DFT results

When the gas-phase dissociation SnCl3(SMe)⁻ → SnCl2(SMe)⁻ + Cl is calculated with ωB97M-V//ωB97X-D3(BJ) (remark: not checked against measurements), the dissociation energy (T = 0 K) is 2.07 eV.
We ran ωB97M-V//ωB97X-D3(BJ) on the gas-phase reaction SiHFClI⁻ → SiHFCl + I⁻ (remark: not checked against measurements) and found that its dissociation energy (T = 0 K) is 1.07 eV.
We ran ωB97M-V//ωB97X-D3(BJ) on the unimolecular decomposition of the isolated HfF3(NH2) cation to HfF3 + NH2⁺ (remark: not checked against measurements) and found that its dissociation energy (T = 0 K) is 5.81 eV.
When the gas-phase dissociation GaMe(iBu)⁺ → GaMe⁺ + iBu is calculated with ωB97M-V//ωB97X-D3(BJ) (remark: not checked against measurements), the dissociation energy (T = 0 K) is 3.43 eV.
We ran ωB97M-V//ωB97X-D3(BJ) on the unimolecular decomposition of the isolated BH2(AsH3) cation to BH2 + AsH3⁺ (remark: not checked against measurements) and found that its dissociation energy (T = 0 K) is 4.30 eV.
We ran ωB97M-V//ωB97X-D3(BJ) on the gas-phase dissociation AuMe(C2H4)⁺ → AuMe⁺ + C2H4 (remark: not checked against measurements) and found that its dissociation energy (T = 0 K) is 1.95 eV.
We ran ωB97M-V//ωB97X-D3(BJ) on the gas-phase dissociation WF2Cl2⁺ → WFCl2 + F⁺ (remark: not checked against measurements) and found that its dissociation energy (T = 0 K) is 14.15 eV.
We ran ωB97M-V//ωB97X-D3(BJ) on removal of a neutral CF3 fragment from PH2(CF3)⁺ in vacuum to leave PH2⁺ (remark: not checked against measurements) and found that its dissociation energy (T = 0 K) is 2.58 eV.
When the gas-phase dissociation SiMeBr2⁺ → SiBr2⁺ + CH3 is calculated with ωB97M-V//ωB97X-D3(BJ) (remark: not checked against measurements), the dissociation energy (T = 0 K) is 4.17 eV.
We ran ωB97M-V//ωB97X-D3(BJ) on CoBr2⁻(g) → CoBr⁻(g) + Br(g) (remark: not checked against measurements; a ground state's spin is unsure) and found that its dissociation energy (T = 0 K) is 4.74 eV.
We ran ωB97M-V//ωB97X-D3(BJ) on the gas-phase dissociation AlMeI⁺ → AlI⁺ + CH3 (remark: not checked against measurements) and found that its dissociation energy (T = 0 K) is 3.57 eV.
We ran ωB97M-V//ωB97X-D3(BJ) on the gas-phase dissociation FeH2(CO)⁺ (rearranged) → FeH2⁺ (rearranged) + CO (remark: not checked against measurements; unsure, as CCSD(T) disagrees) and found that its dissociation energy (T = 0 K) is 1.51 eV.
When the dissociation of SbF⁺ in vacuum into a neutral antimony atom and a singly charged fluorine cation is calculated with ωB97M-V//ωB97X-D3(BJ) (remark: not checked against measurements), the dissociation energy (T = 0 K) is 13.03 eV.
When the gas-phase dissociation c-C4H2F4⁻ → C4H2F3 (SMILES F[C]1C=CC1(F)F) + F⁻ (parent molecule: 3,3,4,4-tetrafluorocyclobutene) is calculated with ωB97M-V//ωB97X-D3(BJ) (remark: not checked against measurements), the dissociation energy (T = 0 K) is 1.62 eV.
When WO2(OH)⁻(g) → WO(OH)⁻(g) + O(g) is calculated with ωB97M-V//ωB97X-D3(BJ) (remark: not checked against measurements; a ground state's spin is unsure), the dissociation energy (T = 0 K) is 7.78 eV.
When TaFCl4⁻(g) → TaFCl3⁻(g) + Cl(g) is calculated with ωB97M-V//ωB97X-D3(BJ) (remark: not checked against measurements; far from the other functionals; spin-contaminated), the dissociation energy (T = 0 K) is 4.40 eV.
When loss of neutral CO from InH3(CO)⁻ to form InH3⁻ in the gas phase is calculated with ωB97M-V//ωB97X-D3(BJ) (remark: not checked against measurements), the dissociation energy (T = 0 K) is 0.26 eV.
We ran ωB97M-V//ωB97X-D3(BJ) on the gas-phase dissociation Rh(hfac)(CO)⁺ → Rh(CO)⁺ + hfac (hfac: hexafluoroacetylacetonato) (remark: not checked against measurements) and found that its dissociation energy (T = 0 K) is 2.90 eV.
When removal of a neutral H2O fragment from AlH(OH2)⁺ in vacuum to leave AlH⁺ is calculated with ωB97M-V//ωB97X-D3(BJ) (remark: not checked against measurements), the dissociation energy (T = 0 K) is 1.69 eV.
We ran ωB97M-V//ωB97X-D3(BJ) on the gas-phase dissociation MnMe2⁺ → MnMe + CH3⁺ (remark: not checked against measurements; a ground state's spin is unsure) and found that its dissociation energy (T = 0 K) is 4.80 eV.
When the gas-phase dissociation TaCl5(NCMe)⁺ → TaCl4(NCMe)⁺ + Cl (NCMe: acetonitrile) is calculated with ωB97M-V//ωB97X-D3(BJ) (remark: not checked against measurements), the dissociation energy (T = 0 K) is 0.65 eV.
We ran ωB97M-V//ωB97X-D3(BJ) on the gas-phase dissociation SnHMe⁺ (rearranged) → SnMe⁺ + H (remark: not checked against measurements) and found that its dissociation energy (T = 0 K) is 2.18 eV.
When the gas-phase dissociation Zr(SH)4⁻ → Zr(SH)3⁻ (rearranged) + SH is calculated with ωB97M-V//ωB97X-D3(BJ) (remark: not checked against measurements), the dissociation energy (T = 0 K) is 2.18 eV.
We ran ωB97M-V//ωB97X-D3(BJ) on the gas-phase dissociation GeH2(OH)⁺ → GeH(OH)⁺ + H (remark: not checked against measurements) and found that its dissociation energy (T = 0 K) is 3.27 eV.
When the IrF3⁺ + Cl dissociation pathway of isolated IrF3Cl⁺ is calculated with ωB97M-V//ωB97X-D3(BJ) (remark: not checked against measurements; includes a large, rough spin-orbit shift; a ground state's spin is unsure), the dissociation energy (T = 0 K) is 2.17 eV.
When the gas-phase dissociation GaMe2(nPr)⁺ → GaMe2 + nPr⁺ (rearranged) is calculated with ωB97M-V//ωB97X-D3(BJ) (remark: not checked against measurements), the dissociation energy (T = 0 K) is 2.10 eV.
When the gas-phase dissociation AlH(iPr)⁻ → Al(iPr) + H⁻ is calculated with ωB97M-V//ωB97X-D3(BJ) (remark: not checked against measurements), the dissociation energy (T = 0 K) is 2.21 eV.
When the gas-phase dissociation Ta(NEt)Br3⁺ → Ta(NEt)Br2⁺ + Br is calculated with ωB97M-V//ωB97X-D3(BJ) (remark: not checked against measurements), the dissociation energy (T = 0 K) is 2.73 eV.
We ran ωB97M-V//ωB97X-D3(BJ) on the gas-phase release of a singly charged hydrogen cation from GeH(OH)3⁺ to form Ge(OH)3 (remark: not checked against measurements) and found that its dissociation energy (T = 0 K) is 6.23 eV.
We ran ωB97M-V//ωB97X-D3(BJ) on the gas-phase dissociation SH(OiPr)⁺ → S(OiPr) + H⁺ (remark: not checked against measurements; the ion is at best metastable) and found that its dissociation energy (T = 0 K) is 8.17 eV.
We ran ωB97M-V//ωB97X-D3(BJ) on loss of neutral PF3 from Pd(PF3)3⁻ to form Pd(PF3)2⁻ in the gas phase (remark: not checked against measurements) and found that its dissociation energy (T = 0 K) is 1.58 eV.
We ran ωB97M-V//ωB97X-D3(BJ) on the gas-phase dissociation VO(OiPr)2⁻ → VO(OiPr) + OiPr⁻ (remark: not checked against measurements) and found that its dissociation energy (T = 0 K) is 3.86 eV.